Calculated properties

K3SbO4 in P2/c by DFT (r2SCAN) -> ⟨q_Bader⟩(K) 0.83 e, ⟨q_Bader⟩(Sb) 2.91 e, ⟨q_Bader⟩(O) -1.35 e
EuHI in P4/nmm by hybrid DFT (HSE06) -> calculated minimum direct energy gap 2.58 eV, calculated fundamental gap including spin–orbit effects 2.36 eV
Ca2RhO4 in Cmmm by DFT (r2SCAN) -> paramagnetic Curie temperature θp 273 K
HfNb4Mo5 in P4/mmm by DFT (r2SCAN) -> Hf 5d electron count per atom (filled states) 3.0, centroid of the occupied Hf 5d PDOS (EF = 0) -1.72 eV, Nb 4d electron count per atom (filled states) 4.2, centroid of the occupied Nb 4d PDOS (EF = 0) -2.06 eV, Mo 4d electron count per atom (filled states) 5.3, centroid of the occupied Mo 4d PDOS (EF = 0) -1.88 eV